* bond cleavage in N₂H₄* yielding NH₂NH* and H* on the (111) facet of Ir after preadsorption of 1.2 C5H4Et per nm², in-plane cell area 1.61 nm²: RPBE//rev-vdW-DF2 (remark: any barrier to entering the layer is left out) ETS relative to the gas-phase reactant 0.31 eV
* surface reaction SiI₃CH₃* → CH₃* + SiI₃* on C54 TiSi₂(131) (Si/Ti termination, a < b < c setting): r2SCAN+rVV10//rev-vdW-DF2 (remark: the same calculation in rev-vdW-DF2 missed its lab check; it probably has a faster way to split; only an estimate, as no saddle converged) ETS relative to the gas-phase reactant -1.95 eV
* reaction N2H4* → 2 NH2* on Mo(110) precovered with 1.1 PhMe per nm², in-plane cell area 1.75 nm²: optB88-vdW//rev-vdW-DF2 (remark: the same calculation in rev-vdW-DF2 missed its lab check on clean surfaces' barriers; any barrier to entering the layer is left out) ETS relative to the gas-phase reactant -1.28 eV
* the reaction SiH3CH3* → CH3* + SiH3* on Si-terminated tetragonal MoSi2(112) precovered with 16.9 Si per nm², 1.24 nm² cell: RPBE//rev-vdW-DF2 (remark: the layer has a lower arrangement that the search missed; the surface itself rearranges; counts from the reactant's rearranged layer; the top may be too high, as its layer is in a higher form than the reactant's) ETS relative to the gas-phase reactant 1.73 eV
* CH₃OH(ads) → CH₂OH(ads) + H(ads) on Ru(10-15) with 2.2 nm⁻² of preadsorbed trimethylenemethane, 1.35 nm² cell, tmm: trimethylenemethane: rev-vdW-DF2 (remark: this method missed its lab check on clean surfaces' barriers; the layer has a lower arrangement that the search missed; the barrier may be far too high, as the path may not begin at the reactant's lowest pose; counts from the reactant's rearranged layer; the top may be too high, as its layer is in a higher form than the reactant's; the search may have missed a lower arrangement of the layer; any barrier to entering the layer is left out) ETS relative to the gas-phase reactant -0.17 eV
* elementary step O₂* → 2 O* on the Si termination of tetragonal WSi₂(112) at a precoverage of 12.9 O nm⁻², in-plane cell area 1.24 nm²: rev-vdW-DF2 (remark: this method missed its lab check on clean surfaces' barriers; the surface itself rearranges; the layer rearranges into a higher form than its reference, and a lower one may exist; may include a further rebuilding of the surface; any barrier to entering the layer is left out) ETS relative to the gas-phase reactant -2.22 eV
* bond cleavage in CH₃CH(CH₃)OH* yielding CH₃CH(CH₂)OH* and H* on the (111) facet of Rh after preadsorption of 1.9 C5H4Et per nm², in-plane cell area 1.57 nm²: optB88-vdW//rev-vdW-DF2 (remark: the same calculation in rev-vdW-DF2 missed its lab check on clean surfaces' barriers; any barrier to entering the layer is left out) ETS relative to the gas-phase reactant 0.07 eV
* reaction NiCp(NO)* → Ni(NO)* + (Cp)* on Al/Ni-terminated NiAl(110) precovered with 6.4 CH3 per nm², in-plane cell area 0.94 nm²: RPBE//rev-vdW-DF2 (remark: a lower path may have been missed; only an estimate, as no saddle converged) ETS relative to the gas-phase reactant 2.31 eV
* reaction AlH3(N(CH3)3)* → AlH3* + N(CH3)3* on Al/Ir-terminated IrAl(110) precovered with 3.9 Al per nm², in-plane cell area 1.02 nm²: RPBE//rev-vdW-DF2 (remark: the barrier may be far too high, as the path may not begin at the reactant's lowest pose; only an estimate, as no saddle converged) ETS relative to the gas-phase reactant -0.65 eV, ΔΔE_TS (covered − clean, each vs. gas phase) 1.39 eV
* the reaction HCl* → Cl* + H* on Si-terminated PtSi(011) (axes b < a < c) precovered with 10.1 F per nm², 1.58 nm² cell: optB88-vdW//rev-vdW-DF2 (remark: the same calculation in rev-vdW-DF2 missed its lab check on clean surfaces' barriers; the layer has a lower arrangement that the search missed; the barrier may be far too high, as the path may not begin at the reactant's lowest pose; the surface itself rearranges; counts from the reactant's rearranged layer; the top may be too high, as its layer is in a higher form than the reactant's; may include a further rebuilding of the surface; the saddle is mainly another motion than the bond's breaking) ETS relative to the gas-phase reactant 0.36 eV, ΔΔE_TS (covered − clean, each vs. gas phase) 0.46 eV
* reaction AlH3(N(CH3)3)* → AlH3* + N(CH3)3* on Al/Rh-terminated RhAl(110) precovered with 5.9 Cl per nm², in-plane cell area 1.01 nm²: r2SCAN+rVV10//rev-vdW-DF2 (remark: the same calculation in rev-vdW-DF2 missed its lab check on clean surfaces' barriers; the barrier may be too high, as the path starts above the reactants' lowest state; only an estimate, as no saddle converged) ETS relative to the gas-phase reactant -1.97 eV, ΔΔE_TS (covered − clean, each vs. gas phase) 0.66 eV
* Al(CH₃)₃_ad → Al(CH₃)₂_ad + CH₃_ad on F-precovered RuAl(100) (Al-term., 14.9 F_ad/nm²), in-plane cell area 1.07 nm²: optB88-vdW//rev-vdW-DF2 (remark: the same calculation in rev-vdW-DF2 missed its lab check on clean surfaces' barriers; the surface itself rearranges; any barrier to entering the layer is left out) ETS relative to the gas-phase reactant -0.47 eV